Simulation summary

Ni2NBr (P-4m2) | WC | density of electronic states g(E) within roughly 0.2 eV on either side of the Fermi level: 0.705 states/eV per atom
alpha-WB (I41/amd) | GGA-PBEsol | density of electronic states g(E) within roughly 0.2 eV on either side of the Fermi level: 0.299 states/eV per atom
C16 Zr₂Fe | SCAN | density of electronic states g(E) within roughly 0.2 eV on either side of the Fermi level: 0.843 states/eV per atom
trigonal RuCo₂Si₆ (P3̄m1), under 5 GPa | GGA-PBE | density of electronic states g(E) within roughly 0.2 eV on either side of the Fermi level: 0.348 states/eV per atom
Fe3Si (Fm-3m) | DFT-LDA | density of electronic states g(E) within roughly 0.2 eV on either side of the Fermi level: 0.718 states/eV per atom | average Fermi velocity: 2.657 10⁵ m/s | degree of spin polarisation around EF: -13.07 % | maximum local spin moment: 2.587 μ_B; vs experimental value: ordered moment 2.3 μB (DO3, for Fe, B site, neutron diffraction)
orthorhombic V₂H (C222), -1.6% biaxial strain parallel to (100) | r²SCAN | density of electronic states g(E) within roughly 0.2 eV on either side of the Fermi level: 0.618 states/eV per atom | average Fermi velocity: 3.458 10⁵ m/s | strain energy: 5.640 meV atom⁻¹ | average in-plane stress (σxx + σyy)/2 (tensile > 0): -6.106 GPa
tetragonal MgLa₂Ge₂ (P4/mbm) | LAK | density of electronic states g(E) within roughly 0.2 eV on either side of the Fermi level: 0.295 states/eV per atom
hexagonal ScNbSe₂Te₂ (P6̄m2) | rev-vdW-DF2 | density of electronic states g(E) within roughly 0.2 eV on either side of the Fermi level: 1.009 states/eV per atom
Th2BiN2 (I4/mmm) | optB86b-vdW | density of electronic states g(E) within roughly 0.2 eV on either side of the Fermi level: 0.175 states/eV per atom
Sc6BiSb (P-6m2) | DFT-LDA | density of electronic states g(E) within roughly 0.2 eV on either side of the Fermi level: 1.438 states/eV per atom
Co2NiGe6 (P-3m1) | GGA-PBE | density of electronic states g(E) within roughly 0.2 eV on either side of the Fermi level: 0.359 states/eV per atom
trigonal Al₃Nb₃C₄ (P3̄m1), under 5 GPa | GGA-PBEsol | density of electronic states g(E) within roughly 0.2 eV on either side of the Fermi level: 0.650 states/eV per atom
β-Ti | WC | density of electronic states g(E) within roughly 0.2 eV on either side of the Fermi level: 2.287 states/eV per atom | average Fermi velocity: 2.970 10⁵ m/s
monoclinic Ta₂Ru₂IrCo₃ (C2/m), -0.75% biaxial strain parallel to (001) | GGA-PBEsol | density of electronic states g(E) within roughly 0.2 eV on either side of the Fermi level: 0.966 states/eV per atom | strain energy: 3.062 meV atom⁻¹ | average in-plane stress (σxx + σyy)/2 (tensile > 0): -4.932 GPa
trigonal ordered In₀.₅Ga₀.₅As₀.₅Sb₀.₅ (P3m1), +0.8% biaxial strain parallel to (101̄0) | DFT-LDA | density of electronic states g(E) within roughly 0.2 eV on either side of the Fermi level: 0.112 states/eV per atom | strain energy: 0.986 meV atom⁻¹ | average in-plane stress (σxx + σyy)/2 (tensile > 0): 0.826 GPa
monoclinic VTi₂ZrN₄ (P2/m), -1% biaxial strain parallel to (010) | GGA-PBEsol | density of electronic states g(E) within roughly 0.2 eV on either side of the Fermi level: 0.454 states/eV per atom | degree of spin polarisation around EF: 1.75 % | maximum local spin moment: 0.590 μ_B | strain energy: 3.702 meV atom⁻¹ | average in-plane stress (σxx + σyy)/2 (tensile > 0): -5.809 GPa
WMoCuAl5 (P4/mmm), -1.6% biaxial strain in the (001) plane | GGA-PBE (remark: doubtful) | density of electronic states g(E) within roughly 0.2 eV on either side of the Fermi level: 0.128 states/eV per atom | average in-plane stress (σxx + σyy)/2 (tensile > 0): -6.328 GPa
L21 YAu₂In | LDA (VWN) | density of electronic states g(E) within roughly 0.2 eV on either side of the Fermi level: 0.428 states/eV per atom | average Fermi velocity: 8.359 10⁵ m/s
hexagonal MoPtS₄ (P6̄m2), in the unit cell of MoPtSe₄ | LDA (VWN) | density of electronic states g(E) within roughly 0.2 eV on either side of the Fermi level: 0.493 states/eV per atom
HfSi2 (P6/mmm) | DFT-LDA | density of electronic states g(E) within roughly 0.2 eV on either side of the Fermi level: 0.539 states/eV per atom | average Fermi velocity: 7.212 10⁵ m/s | relative energy vs. the Fddd polymorph: 379.4 meV atom⁻¹
trigonal InAl₂Bi₃ (P3m1), in the unit cell of InAl₂Sb₃ | r2SCAN+rVV10 (remark: doubtful) | density of electronic states g(E) within roughly 0.2 eV on either side of the Fermi level: 0.464 states/eV per atom
IrCuAl6 (P-6m2) | DFT-LDA | density of electronic states g(E) within roughly 0.2 eV on either side of the Fermi level: 0.328 states/eV per atom
Ni4GeSi3 (R3) | GGA-PBE | density of electronic states g(E) within roughly 0.2 eV on either side of the Fermi level: 0.359 states/eV per atom
rhombohedral Cd₅Sn (R32), +1% biaxial strain parallel to (0001) | GGA-PBEsol | density of electronic states g(E) within roughly 0.2 eV on either side of the Fermi level: 0.403 states/eV per atom | average in-plane stress (σxx + σyy)/2 (tensile > 0): 1.083 GPa
monoclinic PbWS₂Se₂ (P2/m) | GGA-PBEsol (remark: doubtful) | density of electronic states g(E) within roughly 0.2 eV on either side of the Fermi level: 0.329 states/eV per atom
α-Zr | r²SCAN | density of electronic states g(E) within roughly 0.2 eV on either side of the Fermi level: 0.880 states/eV per atom | average Fermi velocity: 3.722 10⁵ m/s | G_Hill: 41.32 GPa | Young's modulus E in the Hill approximation: 108.3 GPa | relative energy vs. the P6/mmm polymorph: 11.95 meV atom⁻¹ | Poisson's ratio from the Hill-averaged bulk and shear moduli: 0.311; vs experimental value: shear modulus 33 GPa (hexagonal), Young's modulus 94.5 GPa (hexagonal, 298 K), Poisson's ratio 0.35 (298 K, grade 702, commercial purity)
hexagonal ordered Ni₂Ge₀.₅Si₀.₅ (P6̄m2), under 12 GPa | GGA-PBE | density of electronic states g(E) within roughly 0.2 eV on either side of the Fermi level: 0.565 states/eV per atom
TaWSe₄, ultrathin sheet | GGA-PBE | density of electronic states g(E) within roughly 0.2 eV on either side of the Fermi level: 0.535 states/eV per atom
orthorhombic MnFe₇ (Cmmm), +1% biaxial strain parallel to (010) | WC | density of electronic states g(E) within roughly 0.2 eV on either side of the Fermi level: 0.953 states/eV per atom | degree of spin polarisation around EF: 44.96 % | maximum local spin moment: 2.220 μ_B
orthorhombic NbTi₃Si₄ (Pmmm), -0.75% biaxial strain parallel to (100) | DFT-LDA | density of electronic states g(E) within roughly 0.2 eV on either side of the Fermi level: 0.579 states/eV per atom | strain energy: 1.099 meV atom⁻¹ | average in-plane stress (σxx + σyy)/2 (tensile > 0): -1.566 GPa
Bi3Se4 (R-3m), +0.8% uniaxial strain along [11-20] | PBE+D3(BJ) | density of electronic states g(E) within roughly 0.2 eV on either side of the Fermi level: 0.401 states/eV per atom | strain energy: -0.252 meV atom⁻¹ | uniaxial stress (tension positive): -0.384 GPa
trigonal Pd₆SiGe₂ (P3), +0.8% biaxial strain parallel to (0001) | DFT-LDA | density of electronic states g(E) within roughly 0.2 eV on either side of the Fermi level: 0.224 states/eV per atom